Calculated properties

compound & case & method & remark & binding energy offset of the cobalt 2p3/2 photoemission peak from the substrate's own peak [eV] \\
\hline
clean Co(0001) & surface Co atom (bonded to 9 Co, and to N of the adsorbate; 0.2 Å above the adsorbate-free surface's top heavy atom) beside the adsorbed product of the step aniline → NHPh* + H* (aniline dissociates at a bond to H), θ = 1.19 nm⁻² & PBEsol ΔSCF on r2SCAN+rVV10 geometries & its lab check passed, but had no case like this; the product may have lower forms; about the mean of a spin-split line & -0.09 \\
clean CoSi$_{2}$(111) surface with Si–Co–Si trilayer termination & surface Co atom (bonded to 7 Si, and to Si of the adsorbate; 0.5 Å below the adsorbate-free surface's top heavy atom) beside reacted SiH3Cl (split into SiH3 (on Co and Si) and Cl (on Co and Si)), θ = 0.91 nm⁻² & PBEsol ΔSCF on r2SCAN+rVV10 geometries & its lab check passed, but had no case like this; other products may be lower & 0.27 \\